DFT results

anatase TiO2 in I41/amd, N on O's site, net spin 0 μB at charge +1 and 1 μB at charge 0, in a metastable form at charge +1 | HISS (remark: one charge is never the lowest (negative U); a lower electronic state was found; the host also self-traps holes; such values missed their lab check) | optical ionization energy (vertical) for hole detrapping from charge +1 2.18 eV
monoclinic hafnia in P2$_1$/c, No. 14, complex of hafnium-site silicon and hafnium-site silicon, total magnetic moment 1 μB for q = +1 and 0 μB for q = 0 | DD-r2SCAN (remark: the host also self-traps holes; such values missed their lab check) | optical ionization energy (vertical) for hole detrapping from charge +1 3.24 eV
bixbyite In2O3 in Ia-3, Tc on In's site, on the In site with 6 O neighbours at a mean 2.18 Å, net spin 2 μB at charge +2 and 3 μB at charge +1, in a metastable form at charge +2 | HSE (remark: the host also self-traps holes; such energies were too low in their lab check) | optical ionization energy (vertical) for hole detrapping from charge +2 1.82 eV
ordered Hf$_{0.5}$Zr$_{0.5}$O$_2$ in Pc, No. 7, complex of hydrogen at an interstitial site and hafnium-site tantalum, net spin moment: 0 μB for charge 0, 1 μB for charge -1, metastable defect configuration for charge -1 | HSE (remark: such energies were too low in their lab check) | vertical photoionisation energy for electron release from charge state -1 1.69 eV
aluminum nitride (AlN), aluminum-site iridium, net spin moment: 2 μB for charge -2, 1 μB for charge -3, metastable defect configuration for charge -3 | r²SCAN (remark: such energies were too low in their lab check) | vertical photoionisation energy for electron release from charge state -3 1.19 eV | vertical luminescence energy for valence-band hole capture, initial defect charge -3 3.71 eV
β-silicon nitride, complex of hydrogen at an interstitial site and silicon-site titanium, net spin moment: 1 μB for charge 0, 0 μB for charge -1, metastable defect configuration for charge -1 | HSE (remark: a lower electronic state was found; such energies were too low in their lab check) | vertical photoionisation energy for electron release from charge state -1 1.97 eV | vertical luminescence energy for valence-band hole capture, initial defect charge -1 3.79 eV
wurtzite ZnO in P63mc, C on O's site, net spin 0 μB at charge +4 and 1 μB at charge +3 | DD-r2SCAN (remark: the same atoms are lower as another defect; one charge is never the lowest (negative U); an unsure charge correction; such values missed their lab check) | vertical photoionisation energy for electron release from charge state +3 2.81 eV | vertical luminescence energy for valence-band hole capture, initial defect charge +3 0.54 eV